DFT results

According to HSE06 on r2SCAN geometries, a Ga atom (bonded to 4 O at 1.84 to 1.86 Å) in amorphous gallium-zinc oxide (2:1 Ga:Zn) (pristine structure from quench run 5) (remark: such values missed their lab check; a learned potential made the glass; the sign means little, as η is near 1) has a ⁷¹Ga quadrupolar coupling constant C_Q of 13.5 MHz.
According to LAK on r2SCAN geometries, a Ga atom (bonded to 5 O; to 6 O without the defect; 3.60 Å from the defect) at interstitial H (charge -1; as H on metal; nearest metals In at 1.7 Å, In at 2.3 Å, Ga at 3.0 Å, In at 3.1 Å and Ga at 3.1 Å) in amorphous In-Ga oxide (In:Ga = 1:2) (remark: such values missed their lab check; a learned potential made the glass; usually not the lowest form at this charge) has a ⁷¹Ga quadrupolar coupling constant C_Q of 15.5 MHz.
According to LAK on r2SCAN geometries, a Ga atom (neighbours O at 1.88, 1.92 and 1.95 Å; H at 1.51 Å; nearest metal Ga at 3.05 Å; 1.51 Å from the defect) at an O vacancy holding one H (charge -1; as H on metal; the missing O was bonded to 2 In and 2 Ga; nearest metals In at 1.6 Å, In at 2.1 Å, Ga at 2.2 Å, Ga at 2.3 Å and Zn at 3.4 Å) in amorphous In-Ga-Zn oxide (In:Ga:Zn = 2:3:1) (remark: such values missed their lab check; a learned potential made the glass; metals trap two of the electrons, and in HSE06 such forms are almost never as stable as charge +1; the sign means little, as η is near 1) has a ⁷¹Ga quadrupolar coupling constant C_Q of -36.1 MHz and a η_Q of 0.92.
At the HSE06 on r2SCAN geometries level, a Ga atom (bonded to 4 O at 1.82 to 1.93 Å) in a-InGaZnO (In:Ga:Zn = 1:3:6) (pristine structure from quench run 7) (remark: such values missed their lab check; a learned potential made the glass) shows a ⁷¹Ga quadrupolar coupling constant C_Q of 21.0 MHz.
According to LAK on r2SCAN geometries, a Ga atom (bonded to 4 O; 2.39 Å from the defect) at interstitial H (charge +1; as a hydroxyl; nearest metals Ga at 2.4 Å, Ga at 2.5 Å, Ga at 2.6 Å, Ga at 2.8 Å and Ga at 3.1 Å) in amorphous indium-gallium oxide (1:5 In:Ga) (remark: such values missed their lab check; a learned potential made the glass; includes a lasting rearrangement of the glass) has a ⁷¹Ga quadrupolar coupling constant C_Q of -17.4 MHz.
According to r2SCAN, a Ga atom (with a share of the trapped electrons; neighbours O at 1.87, 1.89 and 1.94 Å; nearest metal Zn at 2.34 Å; 2.52 Å from the defect) at interstitial H (charge -1; as a hydroxyl; nearest metals Ga at 2.3 Å, Zn at 2.5 Å, Ga at 2.5 Å, Ga at 2.8 Å and Zn at 3.0 Å) in a-InGaZnO (In:Ga:Zn = 1:1:2) (remark: such values missed their lab check; a learned potential made the glass; metals trap two of the electrons, and in HSE06 such forms are almost never as stable as charge +1; includes a lasting rearrangement of the glass) has a ⁷¹Ga quadrupolar coupling constant C_Q of -22.3 MHz and a η_Q of 0.62.
According to r2SCAN, a Ga atom (bonded to 4 O; 3.24 Å from the defect) at interstitial H (charge -1; as a hydroxyl; nearest metals Ga at 2.5 Å, Ga at 2.5 Å, Ga at 2.7 Å, Ga at 2.9 Å and Zn at 2.9 Å) in a-InGaZnO (In:Ga:Zn = 1:4:1) (remark: such values missed their lab check; a learned potential made the glass; metals trap two of the electrons, and in HSE06 such forms are almost never as stable as charge +1; includes a lasting rearrangement of the glass) has a ⁷¹Ga quadrupolar coupling constant C_Q of 19.8 MHz and a η_Q of 0.59.
At the LAK on r2SCAN geometries level, a Ga atom (bonded to 4 O; 3.83 Å from the defect) at interstitial H (charge +1; as a hydroxyl; nearest metals Ga at 2.3 Å, Ga at 2.4 Å, Ga at 2.6 Å, Zn at 2.6 Å and Ga at 3.1 Å) in amorphous Ga-Zn oxide (Ga:Zn = 5:1) (remark: such values missed their lab check; a learned potential made the glass) shows a ⁷¹Ga quadrupolar coupling constant C_Q of -10.6 MHz.
According to HSE06 on r2SCAN geometries, a Ga atom (bonded to 5 O at 1.87 to 2.02 Å) in Ga₂O₃ in the amorphous phase (pristine structure from quench run 7) (remark: such values missed their lab check; a learned potential made the glass) has a ⁷¹Ga quadrupolar coupling constant C_Q of -11.6 MHz.
At the r2SCAN level, a Ga atom (bonded to 4 O; 3.36 Å from the defect) at an O vacancy with one H 2.2 Å away (charge -1; as H on metal; the missing O was bonded to 3 In and 1 Ga; the metals nearest to the vacant site are Ga at 1.6 Å, In at 2.2 Å, In at 2.5 Å, In at 2.5 Å and Ga at 3.4 Å) in a-InGaZnO (In:Ga:Zn = 2:1:2) (remark: such values missed their lab check; a learned potential made the glass; it may ionize in a larger cell; metals trap two of the electrons, and in HSE06 such forms are almost never as stable as charge +1) shows a ⁷¹Ga quadrupolar coupling constant C_Q of 15.6 MHz and a η_Q of 0.54.
According to r2SCAN, a Ga atom (bonded to 4 O; 2.85 Å from the defect) at an O vacancy (charge +2; the missing O was bonded to 1 In, 1 Ga and 1 Zn; nearest metals Zn at 2.5 Å, In at 2.8 Å, Ga at 2.9 Å, Ga at 3.2 Å and Zn at 3.3 Å) in amorphous In-Ga-Zn oxide (In:Ga:Zn = 1:2:1) (remark: such values missed their lab check; a learned potential made the glass) has a ⁷¹Ga quadrupolar coupling constant C_Q of 22.1 MHz and a η_Q of 0.27.